Compound	Space group	Case	Theory	Remark	Result
a-Zn2SiO4	-	reaction Si-O + HCl → Si-Cl + H-O of one molecule with one Si-O bond, at one 1.65 Å bond picked for a low transition state, with the attacked Si bonded to 4 O, and the leaving O to 1 Si and 3 Zn at angles of 89°, 121° and 123° to the bond, in the product	r2SCAN+rVV10	a learned potential made the glass; other bonds change too; the molecule splits at another bond first; the attacked bond doesn't fully break	Bader atomic charge Q of the attacked silicon centre 3.17 e; net atomic charge of the leaving O from Bader analysis -1.36 e; Bader effective charge of the Cl atom originating from the molecule -0.73 e; AIM charge on the hydrogen atom being transferred 0.63 e
bare, unpassivated (100) TiN	-	surface Ti atom (bonded to 5 N, and to N of the adsorbate; level with the adsorbate-free surface's top heavy atom) beside intact adsorbed Sn(NMe2)4, coverage 0.86 × 10¹⁴ cm⁻²	r2SCAN ΔSCF on r2SCAN+rVV10 geometries	its lab check passed, but had no case like this; at best metastable, as a reacted form is lower	binding energy offset of the titanium 2p3/2 photoemission peak from the substrate's own peak 0.20 eV; initial-state contribution to the substrate-referenced titanium 2p3/2 binding-energy shift 0.33 eV; screening component of the substrate-referenced titanium 2p3/2 binding-energy shift -0.13 eV
non-crystalline In-Zn oxide of metal composition In:Zn = 2:1	-	O atom (bonded to 4 In and 1 Zn; 2.26 Å from the defect) at an O vacancy (charge +2; the missing O was bonded to 3 In; nearest metals In at 1.9 Å, In at 2.2 Å, In at 2.5 Å, In at 3.0 Å and In at 3.2 Å)	r2SCAN meta-GGA	such values missed their lab check; a learned potential made the glass	oxygen-17 quadrupolar coupling C_Q 1.79 MHz; electric field gradient asymmetry parameter 0.75
gaseous NiCl(OH)	-	name: chloro(hydroxo)nickel	G0W0@ωB97X-D3(BJ)//ωB97X-D3(BJ)	not checked against measurements	electron binding energy of occupied level 13, numbered downward from the highest with degenerate levels taken together 14.1 eV; electron binding energy of occupied level 14, numbered downward from the highest with degenerate levels taken together 15.5 eV; electron binding energy of occupied level 15, numbered downward from the highest with degenerate levels taken together 17.6 eV; electron binding energy of occupied level 16, numbered downward from the highest with degenerate levels taken together 18.0 eV; electron binding energy of occupied level 17, numbered downward from the highest with degenerate levels taken together 24.6 eV; electron binding energy of occupied level 18, numbered downward from the highest with degenerate levels taken together 30.8 eV
near-interface H interstitial in SiO2/Si(111)	-	depth 0.8 Å in Si (interface 1), bonded to 2 Si in charge state +1 and to 1 Si in charge state -1	HSE06 hybrid DFT	one site in one model	total spin magnetization in charge state 0 1 μ_B; d(H–Si), shortest bond of the H atom, q = 0 1.535 Å; IAO partial charge on H (charge state 0) -0.13 e; Hirshfeld spin moment of the Si atom carrying the most spin, charge state 0 0.33 μ_B
bixbyite In2O3	Ia-3	Mo on In's site next to interstitial F, charge 0, spin 1, on the In site with 6 O at a mean 2.19 Å, about C1 symmetry, nucleus: In with 6 O at 2.11 to 2.21 Å, 3.41 Å from the atom with the most spin	DD-PBE0 on HSE06 geometries	the isotropic part lacks core polarization	Fermi contact hyperfine parameter a of ¹¹⁵In 74.3 MHz; ¹¹⁵In anisotropic HF coupling A_aniso (A∥ = A_iso + 2A_aniso) 0.94 MHz
a-In–Ga–Zn–O with cation ratio In:Ga:Zn = 1:3:6	-	Zn atom (bonded to 5 O at 1.94 to 2.28 Å), defect-free quenched configuration #5	HSE06 on r2SCAN geometries	such values missed their lab check; a learned potential made the glass	⁶⁷Zn quadrupole coupling constant (C_Q) -20.7 MHz
HfO2	P42/nmc	Ni on Hf's site	DD-RSH-CAM	a further charge may be stable; this method missed its lab check	highest stable charge state 6 e; lowest stable defect charge state -4 e
thermal ALD of TaN on N-terminated ε-TaN(10-11) from TaBr5, then NH3, then H2	-	doses: 10 Pa for 2 s then 100 Pa for 10 s then 100 Pa for 10 s, with 5 s purges	a mean-field microkinetic model on optB88-vdW//rev-vdW-DF2 (worse than guessing on published processes)	this model missed its lab check; the model lacks some of a nitride's states, so a lack of growth may be false; no growth of TaN; that may be false, as this functional puts deposition too far uphill	net N loading per cycle at T = 100 °C 0.00 atoms/nm²; net Ta loading per cycle at T = 100 °C 0.00 atoms/nm²; net N loading per cycle at T = 200 °C 0.00 atoms/nm²; net Ta loading per cycle at T = 200 °C 0.00 atoms/nm²; net N loading per cycle at T = 300 °C 0.00 atoms/nm²; net Ta loading per cycle at T = 300 °C 0.00 atoms/nm²
the gas-phase ligand exchange Co(CH2CHCH2)(CO)3 + SiH(CH3)3 → CoH(CO)3 + Si(CH2CHCH2)(CH3)3	-	-	transition-state theory with Eckart tunneling on PW6B95-D3(BJ)//ωB97X-D3(BJ)	not checked against measurements	decadic logarithm of the reaction rate constant in cm³ per molecule per second at 100 °C in the high-pressure limit -34.7; decadic logarithm of the reaction rate constant in cm³ per molecule per second at 200 °C in the high-pressure limit -30.6; decadic logarithm of the reaction rate constant in cm³ per molecule per second at 300 °C in the high-pressure limit -28.0; decadic logarithm of the reaction rate constant in cm³ per molecule per second at 400 °C in the high-pressure limit -26.1
ZB indium(III) phosphide	-	Sb_In, minimum-energy configuration at every charge state	DD-r2SCAN	-	isotropic elastic dipole in charge state 0 (positive for lattice expansion) 5.4 eV
SiClCH2CHCH2(a) → SiCH2CHCH2(a) + Cl(a) on CoSi2(110)-Co/Si	-	-	RPBE//rev-vdW-DF2	not checked against measurements; the surface itself rearranges	energy of reaction with all species adsorbed separately 0.19 eV
clean (100) face of silicon with p(2×2)-ordered buckled dimers	-	band of the antisymmetric N-C stretch of CH3 bonded to N (mixed with the bend of CH bonded to two C and Hf; rock of CH3 bonded to N; the 3rd highest in wavenumber of 3 such; one mode per cell) at the reacting site after the step HfCp(NMe2)3 → Hf(C5H5)(NMe2)2* + NMe2*, simulation cell of 1.2 nm²	r2SCAN+rVV10	the product may have lower forms	average length of the stretching bonds 1.481 Å; longitudinal interatomic force constant (Cartesian IFC) of the bond 16.8 eV/Å²; relative contribution of the named vibration to the band 40 %
PH3/GaAs(100)-(2×2), As dimers with one H apiece	-	molecular adsorption, coverage 0.78 nm⁻²	r2SCAN+rVV10	-	surface distortion energy 0.00 eV; E_def(adsorbate) 0.00 eV; interaction energy between the distorted adsorbate and distorted surface -0.30 eV; nonlocal dispersion component of E_ads -0.16 eV; zero-point vibrational energy difference upon adsorption 0.04 eV; top harmonic vibrational wavenumber of the adsorbate 2405 1/cm
GaAlAs2 (P-4m2) with Te on 1.56% of the As sites (3.4×10²⁰ cm⁻³)	-	ordered alloy, periodic array of neutral dopants, at the undoped r2SCAN lattice, no spin-orbit coupling	LAK on r2SCAN geometries	not checked against measurements	doping-induced valence band edge shift (aligned at the host cores) -0.025 eV; unfolded spectral weight of the valence band maximum 99 %; Te-projected weight of the valence-band edge 1.1 %; host-core-aligned shift of the conduction band minimum (CBM) with doping -0.029 eV; band-unfolding weight of the CBM state 99 %; Te character at the bottom of the conduction band 1.1 %
MgBr2 on HfSe2 (antiparallel heterobilayer, AbC BaC stacking)	-	bottom-up stacking notation, uppercase anions, strained into a commensurate 1×1 cell	DFT-LDA	not checked against measurements	stacking energy ΔE_stack relative to the AbC AcB registry 11.24 meV per unit cell; interlayer distance between facing atomic planes 3.139 Å; Δφ (electrostatic potential in vacuum, above minus below) 84.6 mV; frequency of the shearing vibration between rigid layers 11.5 1/cm; layer-breathing phonon frequency with the layers treated as rigid 29.2 1/cm